Simulation summary

Y$_5$Bi$_4$Se (I4/m), (1 0 0)-oriented surface, film thickness 19.4 Å by PBEsol -> workfunction 3.66 eV
Zr2TiN (P63/mmc) by BEEF-vdW (remark: doubtful: it includes the strain energy of another functional's geometry) -> ΔH$_f$ -0.78 eV per atom
In$_2$Ga$_2$NSb$_3$ (C2), $\mathrm{C_{N}}$, 1 of 4 replaced by r2SCAN -> substitutional energy 1.65 eV
La$_3$Ir, (100)-cut slab, ~11 Å thick, outermost La replaced by Ce by PBEsol -> total magnetic moment per atom 0.11 Bohr magnetons per atom